Q: What does HSE06 give for neutral antisite Hf on the Ta sublattice ($\mathrm{Hf_{Ta}}$) (site 1 of 5) in monoclinic HfTa$_7$C$_8$ (#10) (32-atom cell, from the pure elements) (remark: doubtful: it includes the strain energy of another functional's geometry)?
A: The formation energy is -0.84 eV.

Task: estimate the AM05 result for neutral antisite Ag on the Al sublattice ($\mathrm{Ag_{Al}}$) in tetragonal Ag$_2$GaAlSe$_4$ (#82) (32-atom cell, from the pure elements) (remark: doubtful: it includes the strain energy of another functional's geometry).
Answer: formation energy 2.87 eV

Task: estimate the MACE-MPA-0 (machine-learned potential) result for a neutral vacant Zr site ($\mathrm{Va_{Zr}}$) in rhombohedral Zr$_3$NO (#148) (30-atom cell, from the pure elements).
Answer: formation energy 2.55 eV

Q: What does optPBE-vdW give for a neutral Sr vacancy in Na2SrO2 (P-3m1) (45-atom cell, from the pure elements) (remark: doubtful: it includes the strain energy of another functional's geometry)?
A: The formation energy is 7.40 eV.

Task: estimate the BEEF-vdW result for a neutral vacant Zn site ($\mathrm{Va_{Zn}}$) in hexagonal V$_4$ZnC$_2$S (#187) (32-atom cell, from the pure elements).
Answer: formation energy 2.20 eV

Task: estimate the r²SCAN result for neutral antisite Sn on the Cu sublattice ($\mathrm{Sn_{Cu}}$) (site 1 of 2) in orthorhombic AgCu$_4$AuSn$_2$ (#38) (32-atom cell, from the pure elements).
Answer: formation energy 1.46 eV

Q: What does HSE06 give for neutral interstitial O ($\mathrm{O_{i}}$) in orthorhombic In$_2$Al$_5$AsSb$_6$ (#44) (28-atom cell, from the pure elements)?
A: The formation energy is -1.82 eV.

Q: What does r2SCAN+SOC give for a neutral vacant Zn site ($\mathrm{Va_{Zn}}$) (site 2 of 2) in tetragonal Hf$_4$CuZn$_3$ (#123) (32-atom cell, from the pure elements) (remark: doubtful: it includes the strain energy of another functional's geometry)?
A: The formation energy is 1.92 eV.

Task: estimate the PBEsol result for a neutral Zn-on-Ni antisite in SrCaNiZn (R3m) (28-atom cell, from the pure elements).
Answer: formation energy 0.06 eV

Task: estimate the SevenNet-0 (machine-learned potential) result for a neutral U vacancy in UWB4 (Cmmm) (24-atom cell, from the pure elements).
Answer: formation energy 3.33 eV

Q: What does HSE06 give for neutral antisite Mn on the Cr sublattice ($\mathrm{Mn_{Cr}}$) in rhombohedral Mn$_2$Cr$_3$AlS$_8$ (#166) (28-atom cell, from the pure elements) (remark: doubtful: it includes the strain energy of another functional's geometry)?
A: The formation energy is 1.11 eV.

Task: estimate the MACE-MPA-0 (machine-learned potential) result for a neutral vacant O site ($\mathrm{Va_{O}}$) in rhombohedral barium tin oxide (BaSnO$_3$) (#148) (40-atom cell, from the pure elements).
Answer: formation energy 3.90 eV

Task: estimate the PET-OMat-S (machine-learned potential) result for neutral interstitial B ($\mathrm{B_{i}}$) in cubic Pt$_7$Ni (#225) (32-atom cell, from the pure elements).
Answer: formation energy -0.33 eV

Task: estimate the HSE06 result for a neutral vacant Cs site ($\mathrm{Va_{Cs}}$) in rhombohedral CsInBr$_3$ (#148) (30-atom cell, from the pure elements) (remark: doubtful: it includes the strain energy of another functional's geometry).
Answer: formation energy 3.95 eV

Q: What does LDA give for neutral interstitial O ($\mathrm{O_{i}}$) in hexagonal scandium monoselenide (ScSe) (#194) (36-atom cell, Sc-rich) (remark: doubtful: it includes the strain energy of another functional's geometry)?
A: The formation energy is -3.32 eV.

Q: What does HSE06 give for a neutral vacant Ti site ($\mathrm{Va_{Ti}}$) in cubic Ti$_2$MoAu (#225) (32-atom cell, from the pure elements) (remark: doubtful: it includes the strain energy of another functional's geometry)?
A: The formation energy is 2.79 eV.

Q: What does PBEsol give for a neutral vacant Ba site ($\mathrm{Va_{Ba}}$) (site 2 of 2) in trigonal Ba$_3$Sc$_2$NbO$_9$ (#164) (30-atom cell, from the pure elements)?
A: The formation energy is 9.36 eV.

Q: What does HSE06 give for neutral antisite Au on the Mg sublattice ($\mathrm{Au_{Mg}}$) in tetragonal Mg$_2$Pd$_9$Au (#123) (24-atom cell, from the pure elements) (remark: doubtful: it includes the strain energy of another functional's geometry)?
A: The formation energy is 1.94 eV.

Task: estimate the r²SCAN result for a neutral Nb-on-Ir antisite in TaNb5Ir2 (P-4m2) (32-atom cell, from the pure elements).
Answer: formation energy 2.10 eV

Q: What does PET-MAD-S 1.6 (machine-learned potential) give for a neutral vacant In site ($\mathrm{Va_{In}}$) in trigonal In$_2$GaTe$_3$ (#164) (24-atom cell, from the pure elements)?
A: The formation energy is 0.37 eV.

Q: What does HSE06 give for neutral antisite Ga on the Pd sublattice ($\mathrm{Ga_{Pd}}$) in orthorhombic Sc$_2$Pd$_2$Ga (#71) (30-atom cell, from the pure elements) (remark: doubtful: it includes the strain energy of another functional's geometry)?
A: The formation energy is 1.03 eV.

Q: What does HSE06 give for neutral interstitial C ($\mathrm{C_{i}}$) in tetragonal Ca$_2$HfPt$_4$Ga$_3$ (#115) (30-atom cell, from the pure elements) (remark: doubtful: it includes the strain energy of another functional's geometry)?
A: The formation energy is 1.17 eV.

Q: What does SevenNet-l3i5 (machine-learned potential) give for neutral antisite Cu on the Ca sublattice ($\mathrm{Cu_{Ca}}$) (15-fold site) in triclinic Ca$_3$Cu$_8$Ga$_3$ (#2) (28-atom cell, from the pure elements)?
A: The formation energy is 1.62 eV.

Task: estimate the PBEsol result for neutral antisite Bi on the Se sublattice ($\mathrm{Bi_{Se}}$) in orthorhombic Ca$_4$NBiSe (#63) (28-atom cell, from the pure elements).
Answer: formation energy 2.21 eV

Task: estimate the HSE06 result for a neutral vacant S site ($\mathrm{Va_{S}}$) (4-fold site) in rhombohedral SrCo$_6$S$_8$ (#148) (30-atom cell, from the pure elements) (remark: doubtful: it includes the strain energy of another functional's geometry).
Answer: formation energy 2.84 eV

Task: estimate the r²SCAN result for a neutral Au vacancy (4-fold site) in La2RhAu3Zn4 (P-4m2) (30-atom cell, from the pure elements).
Answer: formation energy 1.34 eV

Task: estimate the r2SCAN+SOC result for the neutral Cu self-interstitial ($\mathrm{Cu_{i}}$) in tetragonal SrPtCuAs$_2$ (#129) (30-atom cell, from the pure elements) (remark: doubtful: it includes the strain energy of another functional's geometry).
Answer: formation energy 1.80 eV

Task: estimate the PET-MAD-S 1.6 (machine-learned potential) result for neutral antisite Cd on the P sublattice ($\mathrm{Cd_{P}}$) (next to 1 Ag, 3 Cd and 3 La) in trigonal LaAgCdP$_2$ (#156) (30-atom cell, from the pure elements).
Answer: formation energy 2.75 eV

Task: estimate the HSE06 result for neutral antisite Si on the Rh sublattice ($\mathrm{Si_{Rh}}$) in tetragonal LaRhSiN (#129) (32-atom cell, from the pure elements) (remark: doubtful: it includes the strain energy of another functional's geometry).
Answer: formation energy 2.58 eV

Q: What does PBEsol give for a neutral Al vacancy in TiCu3Al2 (P63/mmc) (48-atom cell, from the pure elements)?
A: The formation energy is 1.59 eV.

Task: estimate the SOGGA result for the neutral Cu self-interstitial ($\mathrm{Cu_{i}}$) in rhombohedral Ag$_2$CuAl$_2$ (#166) (35-atom cell, from the pure elements) (remark: doubtful: it includes the strain energy of another functional's geometry).
Answer: formation energy 0.37 eV

Q: What does PBEsol+D3(BJ) give for a neutral Ga vacancy (site 4 of 7) in Ga7NP2As4 (P1) (28-atom cell, from the pure elements) (remark: doubtful: it includes the strain energy of another functional's geometry)?
A: The formation energy is 3.40 eV.